First-principles data

At the r2SCAN level, La5Ni2Au5 (C2/m, No. 12) shows a shortest Ni–Au bond length of 2.60 Å, a shortest La–Ni bond length of 2.92 Å, a shortest La–Au bond length of 3.07 Å and a shortest Au–Au bond length of 3.13 Å.

According to r2SCAN, elemental magnesium (P6_3/mmc, No. 194) has a shortest Mg–Mg bond length of 3.17 Å.

At the r2SCAN level, Ni14RhGa (Amm2) shows a shortest Ni–Ni bond length of 2.45 Å and a shortest Rh–Ga bond length of 2.48 Å.

According to r2SCAN+U, K2Mn3V2O8(CO3) (P6_3/m, No. 176) has a shortest C–O bond length of 1.29 Å, a shortest V–O bond length of 1.69 Å, a shortest Mn–O bond length of 2.11 Å and a shortest K–O bond length of 2.77 Å.

At the r2SCAN+U+rVV10 level, K2MnGeCl6 (P-1, No. 2) shows a shortest Mn–Cl bond length of 2.51 Å, a shortest Ge–Cl bond length of 2.63 Å and a shortest K–Cl bond length of 3.13 Å.

At the r2SCAN level, Ru2NbAl (P4/mmm, No. 123) shows a shortest Ru–Al bond length of 2.66 Å and a shortest Ru–Nb bond length of 2.66 Å.

At the r2SCAN level, Nb3RhN (Cmcm) shows a shortest Nb–N bond length of 2.14 Å and a shortest Nb–Rh bond length of 2.70 Å.

According to r2SCAN, K4ReO4 (C2/m, No. 12) has a shortest Re–O bond length of 1.89 Å and a shortest K–O bond length of 2.64 Å.

According to r2SCAN+rVV10, C18H17F3N2 (P-1, No. 2) has a shortest C–H bond length of 1.08 Å, a shortest C–N bond length of 1.31 Å, a shortest N–N bond length of 1.32 Å, a shortest C–C bond length of 1.35 Å and a shortest C–F bond length of 1.35 Å.

According to r2SCAN, La2ScRhPd2Sn3 (Amm2) has a shortest Rh–Sn bond length of 2.73 Å, a shortest Pd–Sn bond length of 2.78 Å, a shortest Sc–Rh bond length of 2.86 Å and a shortest La–Pd bond length of 3.08 Å.

At the r2SCAN level, K2ZnSn (Cmcm, No. 63) shows a shortest Zn–Sn bond length of 2.59 Å and a shortest K–K bond length of 3.69 Å.

According to r2SCAN+U, SrCr10O15 (Cmce, No. 64) has a shortest Cr–O bond length of 1.94 Å and a shortest Sr–O bond length of 2.61 Å.

At the r2SCAN+rVV10 level, Cu3GaTe4 (R3m, No. 160) shows a shortest Cu–Te bond length of 2.51 Å and a shortest Ga–Te bond length of 2.57 Å.

At the r2SCAN+rVV10 level, C19H12O2S (P-1, No. 2) shows a shortest C–H bond length of 1.08 Å, a shortest C–O bond length of 1.22 Å, a shortest C–C bond length of 1.38 Å and a shortest C–S bond length of 1.73 Å.

According to r2SCAN, La2MgPd3Si4 (P-4m2, No. 115) has a shortest Pd–Si bond length of 2.45 Å, a shortest Mg–Si bond length of 2.63 Å and a shortest La–Si bond length of 3.24 Å.

According to r2SCAN, MnRhS4 (P21/c) has a shortest S–S bond length of 2.19 Å, a shortest Mn–S bond length of 2.22 Å and a shortest Rh–S bond length of 2.36 Å.

According to r2SCAN, ZrTiSn (P4/nmm, No. 129) has a shortest Ti–Ti bond length of 2.85 Å, a shortest Ti–Sn bond length of 2.87 Å and a shortest Zr–Sn bond length of 2.95 Å.

At the r2SCAN+rVV10 level, Tl2TcBrCl6 (P1, No. 1) shows a shortest Tc–Cl bond length of 2.34 Å, a shortest Tl–Br bond length of 2.77 Å and a shortest Tl–Cl bond length of 2.89 Å.

According to r2SCAN, Ag4Au5Al (P4/mmm) has a shortest Au–Al bond length of 2.68 Å and a shortest Ag–Au bond length of 2.89 Å.

At the r2SCAN level, Cs3TiOF5 (I4mm) shows a shortest Ti–O bond length of 1.70 Å, a shortest Ti–F bond length of 1.94 Å and a shortest Cs–F bond length of 2.79 Å.

At the r2SCAN+U level, GdY3Fe4O12 (Pm, No. 6) shows a shortest Fe–O bond length of 2.00 Å, a shortest Y–O bond length of 2.23 Å and a shortest Gd–O bond length of 2.27 Å.

According to r2SCAN+rVV10, C9H6BrNO2 (P21/c) has a shortest H–O bond length of 1.01 Å, a shortest H–N bond length of 1.02 Å, a shortest C–H bond length of 1.08 Å, a shortest C–O bond length of 1.25 Å, a shortest C–N bond length of 1.35 Å and a shortest C–C bond length of 1.38 Å.

At the r2SCAN+rVV10 level, C16H14N2O2 (P-1) shows a shortest H–O bond length of 1.01 Å, a shortest C–H bond length of 1.08 Å, a shortest C–N bond length of 1.29 Å, a shortest C–O bond length of 1.34 Å and a shortest C–C bond length of 1.38 Å.

According to r2SCAN+rVV10, CsK2ScI6 (R3, No. 146) has a shortest Sc–I bond length of 2.90 Å, a shortest K–I bond length of 3.41 Å and a shortest Cs–I bond length of 3.66 Å.

According to r2SCAN+U+rVV10, KNaMnBr4 (P21/m) has a shortest Mn–Br bond length of 2.47 Å, a shortest Na–Br bond length of 2.94 Å and a shortest K–Br bond length of 3.16 Å.

At the r2SCAN level, VPt9In2 (P4/mmm, No. 123) shows a shortest Pt–Pt bond length of 2.72 Å, a shortest V–Pt bond length of 2.72 Å and a shortest Pt–In bond length of 2.81 Å.

At the r2SCAN level, CaPb(BO3)2 (R-3, No. 148) shows a shortest B–O bond length of 1.38 Å, a shortest Pb–O bond length of 2.18 Å and a shortest Ca–O bond length of 2.36 Å.

At the r2SCAN+U+rVV10 level, LiTlMoBr6 (P-3, No. 147) shows a shortest Li–Br bond length of 2.55 Å, a shortest Mo–Br bond length of 2.57 Å and a shortest Tl–Br bond length of 2.81 Å.

At the r2SCAN level, Ag4InGa4 (P4_2/nmc, No. 137) shows a shortest Ga–Ga bond length of 2.66 Å, a shortest Ag–Ga bond length of 2.67 Å and a shortest Ag–In bond length of 2.89 Å.

At the r2SCAN level, La3Co (Cmcm, No. 63) shows a shortest La–Co bond length of 2.68 Å.

At the r2SCAN level, LaY5Au6 (Cmmm) shows a shortest Y–Au bond length of 3.05 Å and a shortest La–Au bond length of 3.20 Å.

According to r2SCAN+rVV10, K3Ce3CrS8 (R-3m, No. 166) has a shortest Cr–S bond length of 2.52 Å, a shortest Ce–S bond length of 2.80 Å and a shortest K–S bond length of 3.15 Å.